CrIrNi (space group P21/m), (010) surface, 6.2 Å film | r2SCAN meta-GGA | electronic density of states near the Fermi level (within about 0.2 eV) 1.127 states/eV per atom
Co2Pd3 (space group R-3m), (10-11) surface, 6.9 Å film | DFT (PBEsol) | electronic density of states near the Fermi level (within about 0.2 eV) 1.528 states/eV per atom | spin polarization near the Fermi level -44.02 % | maximum spin magnetic moment on a single atom 1.980 μB
(010) MoNiB2 surface (space group P2_1/m), 9.1 Å film | DFT (PBEsol) | electronic density of states near the Fermi level (within about 0.2 eV) 0.391 states/eV per atom
TiNbAu (space group P4/nmm), (001) surface, 9.2 Å film | DFT (PBEsol) | electronic density of states near the Fermi level (within about 0.2 eV) 1.185 states/eV per atom
Mo2GaC MAX phase (space group P63/mmc), (10-10) surface, 10.5 Å film | DFT (PBEsol) | electronic density of states near the Fermi level (within about 0.2 eV) 0.855 states/eV per atom
WIr, (110)-oriented slab, about 8 Å thick ({100} on the underlying cubic axes), with Ni for the outermost Ir | HSE06 hybrid DFT | electronic density of states near the Fermi level (within about 0.2 eV) 0.457 states/eV per atom
(100) Fe2Ir surface (space group C2/m), 16.7 Å film | BEEF-vdW | electronic density of states near the Fermi level (within about 0.2 eV) 1.068 states/eV per atom | spin polarization near the Fermi level -5.94 % | maximum spin magnetic moment on a single atom 2.940 μB
MgSc4Ag5 (space group P4/mmm) | DFT (PBEsol) | electronic density of states near the Fermi level (within about 0.2 eV) 0.798 states/eV per atom